First-principles data

* Cd4HgS5 (I-4m2): PBEsol (remark: doubtful) static k value 12
* Sn2AsSe (R-3m), cell parameters taken from Sn2AsTe: LDA mean density of states in a window of roughly ±0.2 eV centred on E_F 0.604 states/eV per atom
* HfCu2 (P6/mmm), +1.5% isotropic strain within the (0001) plane: HSE06 cell volume per atom 16 A^3/atom
* Ba5OSe4 (Immm): PBEsol reciprocal of the direction-averaged inverse hole effective mass 0.507 m_0
* Sb4AlNAs4 (I-4): PBEsol (remark: without LO-TO splitting) highest-frequency Γ mode without LO–TO splitting 380 1/cm
* Co4As4SeS3 (R3): PBEsol K_0 155 GPa
* Pb7Ge9 (P3m1): PET-OMAD-S (machine-learned potential) wavenumber of the lowest-lying optical phonon at the Brillouin zone centre (negative if imaginary) 12.05 1/cm
* BeZn2S2Se (P3m1): PET-MAD-S 1.6 (machine-learned potential) cell volume per atom 19 A^3/atom
* Sr2La2O2S3 (C2/m): PBEsol ΔH_f -2.6 eV atom⁻¹
* HfNbSi2C4 (P3m1), -0.75% isotropic strain within the (0001) plane: mBEEF mean density of states in a window of roughly ±0.2 eV centred on E_F 0.357 states/eV per atom, E_strain 1.721 meV atom⁻¹, mean in-plane stress (negative in compression) -2.790 GPa
* VWAgPt (Pmmm): revTPSS mean density of states in a window of roughly ±0.2 eV centred on E_F 0.997 states/eV per atom, average electron speed at the Fermi level 3.328 10⁵ m/s
* Ga4N2PAs (I-42m): r²SCAN theoretical density 5.379 g/cm3, mean NN distance 2.121 Å, cell parameter a 5.044 Å, length of lattice vector c 10.02 Å, average distance from the Ga site to its 4 nearest neighbors 2.188 Å
* AlYZn4 (P6/mmm): MS2 cell volume per atom 17 A^3/atom
* Sc3RuAl2 (P4/mmm): mBEEF mean density of states in a window of roughly ±0.4 eV centred on E_F 0.352 states/eV per atom
* Au2Cu3 (I4/mmm), at 12 GPa: OFR2 mean density of states in a window of roughly ±0.2 eV centred on E_F 0.278 states/eV per atom
* CsK2Ag3Sb2 (R-3m): PBEsol K_0 22 GPa